DFT results

crystal  case  functional  remark  result
V_O with added N near the a-HfO2/a-In3GaZn2O8 interface  depth in a-In3GaZn2O8 = 0.5 Å, relative to interface 2  TASK  one site in one model; a metastable level in HSE06; the glass itself may hold the carrier; includes a wider rearrangement of the stack; the same calculation in HSE06 missed its lab check  transition level above valence band of amorphous In3GaZn2O8 (+4/+3) 0.84 eV
N_O near the a-Al2O3/a-In3GaZn2O8 interface  depth in a-In3GaZn2O8 = 0.1 Å, relative to interface 1  TASK  one site in one model; the glass itself may hold the carrier; includes a wider rearrangement of the stack; an unsure charge correction; its depth differs with its charge; the same calculation in HSE06 missed its lab check  transition level above valence band of amorphous In3GaZn2O8 (+5/+4) 0.11 eV; transition level above valence band of amorphous In3GaZn2O8 (+4/+3) 0.92 eV; transition level above valence band of amorphous In3GaZn2O8 (+3/-1) 1.09 eV